DFT results

[DFT (r2SCAN)] MgAgAsO4 [Cmcm, #63]: formation energy from the elements = -1.64 eV/atom
[BLYP] Al3Sc2Au2Zn [P-4m2] (remark: doubtful: it includes the strain energy of another functional's geometry): formation energy from the elements = -0.50 eV/atom
[optB86b-vdW] SrIr3Ga2 [P6/mmm, #191]: formation energy from the elements = -0.49 eV/atom
[HSE06+D3(BJ)] ZrSn3Te8 [R-3m]: formation energy from the elements = -0.32 eV/atom
[DFT (r2SCAN)] ordered HfTa0.5Nb1.5C2 [C2, #5]: formation energy from the elements = -0.80 eV/atom
[AM05] Ga2AlSb3 [C222_1, #20] (remark: doubtful: it includes the strain energy of another functional's geometry): formation energy from the elements = -0.12 eV/atom
[BEEF-vdW] InScB2N4 [I-42m]: formation energy from the elements = -0.33 eV/atom
[DFT (PBEsol)] ZnAu3 [Pm-3m, #221]: formation energy from the elements = -0.13 eV/atom
[PET-MAD-S 1.6 (machine-learned potential)] HfTiCN [P-6m2, #187]: formation energy from the elements = -1.34 eV/atom
[hybrid DFT (HSE06)] KAuTe [P63/mmc]: formation energy from the elements = -0.75 eV/atom
[DFT (PBEsol)] InGaAlBSb4 [I-4, #82]: formation energy from the elements = 0.09 eV/atom
[hybrid DFT (HSE06)] ordered MgSn0.5Ge0.5As2 [I-4, #82]: formation energy from the elements = -0.38 eV/atom
[DFT (r2SCAN)] Ba4H4ICl3 [I4mm, #107]: formation energy from the elements = -1.75 eV/atom
[PET-OMAD-S (machine-learned potential)] Ti2NbMoN2 [Imm2, #44]: formation energy from the elements = -1.10 eV/atom
[BEEF-vdW] Ti4GaSi [I422]: formation energy from the elements = -0.47 eV/atom
[DFT (PBEsol)] Cd3Pt6CoNi2 [C2/m, #12]: formation energy from the elements = -0.09 eV/atom